Simulation summary

| Compound | Method | Remark | log10(k_des/s⁻¹) at 200 °C | log10(k_des/s⁻¹) at 300 °C | log10(k_des/s⁻¹) at 400 °C |
|---|---|---|---|---|---|
| MoOBr/Mo(321) adsorption system | detailed balance with unit sticking on rev-vdW-DF2 | this method missed its lab check on binding energies; some starts fell apart, so it may be short-lived | -56.0 | -43.0 | -33.9 |